Simulation summary

Compound; Symmetry; System; Theory; Remark; Result
trigonal intermetallic NbMn8Ru3; #156; neutral Mn antisite on the Ru site (Mn_Ru) (next to 12 Mn, 1 Nb and 3 Ru), 36-atom cell; r2SCAN; doubtful; "DOS within ~0.4 eV of E_F 0.977 states/eV per atom; DOS spin polarization near E_F 4.69 %; maximum site-projected spin moment 3.654 μ_B"
TiCoSi; P31m; Rh substituting for Si (next to 6 Co and 3 Ti), 1 in 9; LDA; -; DOS within ~0.4 eV of E_F 0.772 states/eV per atom
tetragonal intermetallic Sr2IrPt3Ga4; #115; -; BLYP; -; DOS within ~0.4 eV of E_F 0.426 states/eV per atom
rhombohedral titanium lead oxide (Ti8PbO9); #160; far pair; r2SCAN; -; "DOS within ~0.4 eV of E_F 0.320 states/eV per atom; pair interaction energy (negative = attractive) -0.356 eV"
rhombohedral zirconium molybdenum carbide (Zr2Mo2C3); #160; neutral Zr monovacancy (V_Zr) (6-fold site), 28-atom cell; PBEsol; -; DOS within ~0.4 eV of E_F 0.533 states/eV per atom
TaMo6; R-3; Pb substituting for Ta, 1 in 5; r2SCAN+rVV10+SOC; -; DOS within ~0.4 eV of E_F 0.554 states/eV per atom
tetragonal manganese palladium arsenide (MnPd5As); #123; Pb incorporated on the As sublattice (Pb_As), 1 in 4; PBEsol; -; "DOS within ~0.4 eV of E_F 0.394 states/eV per atom; DOS spin polarization near E_F 32.36 %; net spin magnetisation per cell 17.1 μ_B; maximum site-projected spin moment 3.969 μ_B"
orthorhombic vanadium chromium aluminum boride (VCr2AlB4); #47; W incorporated on the Cr sublattice (W_Cr), 1 in 8; HISS; -; DOS within ~0.4 eV of E_F 0.215 states/eV per atom